Simulation summary

Formula & System & Functional & Remark & Result \\
\hline
film of TlCl (100) [Pm$\bar{3}$m] on SmSF (001) [P4/nmm] & - & r2SCAN+rVV10 & - & interface separation energy 0.28 J/m²; shortest nearest-neighbour distance across the interface 3.50 Å; dipole-induced potential shift at the interface -0.76 eV \\
P42/mnm MgH2(101) on I41/amd NbBO4(110) & - & r2SCAN+rVV10 & - & interface separation energy 2.15 J/m²; shortest nearest-neighbour distance across the interface 1.81 Å \\
NiSi$_2$ (110) contact to ML PbI$_2$ & - & r2SCAN+rVV10 & - & work of separation without relaxation 0.293 J/m²; interlayer distance 3.263 Å; contact work function 4.881 eV; shift of the vacuum level caused by the 2D overlayer -0.439 eV \\
Pnma CaTiO3(001) on Fd-3m Si(110) & - & r2SCAN+rVV10 & - & interface separation energy 1.78 J/m²; shortest nearest-neighbour distance across the interface 1.73 Å; dipole-induced potential shift at the interface -1.75 eV \\
YSn$_3$ on ZnO (0001) & - & r²SCAN & - & γ$_{int}$ -1.84 J/m² \\
GaAs$_{1-x}$P$_x$ (x = 0.375)–ZnS$_{1-x}$Se$_x$ (x = 0.9375) heterointerface on Ge(110) & - & HSE06 + spin-orbit coupling & this method failed a lab check: barrier for electrons & E$_c$(ZnS$_{0.0625}$Se$_{0.9375}$) - E$_c$(GaAs$_{0.625}$P$_{0.375}$) -0.080 eV \\
film of YNi$_2$ (111) [Fd$\bar{3}$m] on Ba$_3$P$_2$O$_8$ (0001) [R$\bar{3}$m] & - & r2SCAN+rVV10 & - & shortest nearest-neighbour distance across the interface 2.47 Å; dipole-induced potential shift at the interface 3.35 eV \\
crystalline NbC gate on amorphous Al$_2$O$_3$, interfacial oxygen 2 nm⁻² & - & r²SCAN & a learned potential made the glass & electrode work function (WF) after interface cleavage 5.426 eV; ideal work of separation with unrelaxed surfaces 2.463 J/m² \\
film of WSe$_2$ (0001) [P6$_3$/mmc] on HfS$_2$ (0001) [P$\bar{3}$m1] & - & r2SCAN+rVV10 & - & interface separation energy 0.30 J/m²; shortest nearest-neighbour distance across the interface 3.49 Å; dipole-induced potential shift at the interface -0.22 eV \\
film of Si$_3$N$_4$ (0001) [P6$_3$/m] on CoSi$_2$ (111) [Fm$\bar{3}$m] & - & r2SCAN+rVV10 & this method missed its lab check & out-of-plane static permittivity of the film's bulk crystal 7.77; bulk-crystal electronic permittivity of the film material in the film's out-of-plane direction 4.09 \\
Bi (0001) contact to ML TiS$_3$ & - & r2SCAN+rVV10 with HSE06 band edges & this method failed a lab check: a barrier's change between two contacts, against spectra & n-type SBH 0.286 eV; p-type SBH 0.829 eV \\
CrP2 on AlGaN2(10-10) & - & r²SCAN & - & γ$_{int}$ 2.27 J/m² \\
CdS$_{1-x}$Te$_x$ (x = 0.3125)–Hg$_x$Cd$_{1-x}$Se (x = 0.25) heterointerface on GaSb(001) & - & HSE06 + spin-orbit coupling & - & E$_c$(Hg$_{0.25}$Cd$_{0.75}$Se) - E$_c$(CdS$_{0.6875}$Te$_{0.3125}$) -0.497 eV; E$_v$(CdS$_{0.6875}$Te$_{0.3125}$) - E$_v$(Hg$_{0.25}$Cd$_{0.75}$Se) 0.118 eV; calculated band gap E$_g$ of CdS$_{0.6875}$Te$_{0.3125}$ 1.298 eV; calculated band gap E$_g$ of Hg$_{0.25}$Cd$_{0.75}$Se 0.918 eV \\
film of CaZrO$_3$ (100) [Pnma] on W (110) [Im$\bar{3}$m] & - & r2SCAN+rVV10 & an idealized interface; this method failed its lab check & static (relaxed-ion) inverse interfacial capacitance -0.8 m²/F; extra SiO₂-equivalent thickness with electronic and lattice screening -0.3 Å \\
Ti$_3$Ga on H-terminated diamond (111) & - & r2SCAN with HSE06 band edges & this method failed its lab check & n-type SBH 4.57 eV; p-type SBH 0.73 eV \\
TiIr on Si (110) & - & r2SCAN with HSE06 band edges & this method failed its lab check & n-type SBH 0.42 eV; p-type SBH 0.70 eV \\
YIr$_2$ (110) [Fd$\bar{3}$m]/Rb$_2$ZnCl$_4$ (010) [Pnma] stack & - & r2SCAN+rVV10 with HSE06 band edges & this method failed a lab check: a barrier's change between two metals on one substrate & n-type SBH 1.88 eV; p-type SBH 4.08 eV \\
HgCdO$_2$ (11$\bar{1}$) [C2/m]/MgF$_2$ (100) [P4$_2$/mnm] heterostructure & - & r2SCAN+rVV10 with HSE06 band edges & - & E$_v$(HgCdO$_2$) - E$_v$(MgF$_2$) 4.27 eV; E$_c$(HgCdO$_2$) - E$_c$(MgF$_2$) -3.51 eV \\
In substituting for Al or Ga at the Al$_{0.25}$Ga$_{0.75}$As/GaAs(001) interface & impurity sheet density 1.56×10¹⁴ cm⁻² & r²SCAN & - & energy at the Ga site in bulk GaAs relative to the main interface site 0.03 eV; energy at the Ga site in the seventh atomic layer of GaAs relative to the main interface site 0.03 eV; ΔE vs. main interface site (Ga site, 3rd atomic layer of GaAs) 0.03 eV; energy on the Ga site in the first atomic layer of GaAs relative to the main interface site 0.02 eV; energy at the Al site in the second atomic layer of Al$_{0.25}$Ga$_{0.75}$As relative to the main interface site 0.03 eV; energy at the Ga site in the second atomic layer of Al$_{0.25}$Ga$_{0.75}$As relative to the main interface site 0.00 eV \\
Nb$_6$C$_5$ on 4H-SiC (000$\bar{1}$) & - & r2SCAN with HSE06 band edges & this method failed its lab check & n-type SBH 0.61 eV; p-type SBH 2.52 eV \\
P63/mmc Ru(10-10) on P2/c GdTaO4(001) & - & r2SCAN+rVV10 with HSE06 band edges & this method failed a lab check: a barrier's change between two metals on one substrate; 4f levels left out & n-type SBH 2.00 eV; p-type SBH 3.60 eV \\
Pt3Sn(111) on TiO2(101) (anatase structure) & - & r2SCAN+rVV10 & this method failed a lab check: a work of adhesion's change between two substrates & work of interfacial separation per unit area 0.87 J/m²; metal–substrate work of adhesion W$_a$ (not exceeding 2σ_metal) 0.87 J/m²; contact angle 119 degrees \\
NiSi$_2$ (111) contact to ML MoSi$_2$N$_4$ & - & r2SCAN+rVV10 & - & work of separation without relaxation 0.318 J/m²; interlayer distance 3.348 Å; contact work function 4.660 eV; shift of the vacuum level caused by the 2D overlayer -0.307 eV \\
largely disordered Ba gate on amorphous HfSiO$_4$, interfacial oxygen 7 nm⁻² & - & r2SCAN with HSE06 band edges & a learned potential made the glass; doubtful & p-type SBH 5.184 eV \\